| Formula | Symmetry | Case | Theory | Remark | r_min(Ti–O), charge state q = +2 [angstrom] | Ti displacement from the ideal lattice site, charge state +2 [angstrom] | r_min(Ti–O), charge state q = +1 [angstrom] | Ti displacement from the ideal lattice site, charge state +1 [angstrom] | r_min(Ti–O), charge state q = -2 [angstrom] | Ti displacement from the ideal lattice site, charge state -2 [angstrom] |
|---|---|---|---|---|---|---|---|---|---|---|
| monoclinic WO3 | P21/c | Ti on the W site | DFT (r2SCAN) | this charge state isn't settled | 1.78 | 0.62 | 1.80 | 0.47 | 1.77 | 0.06 |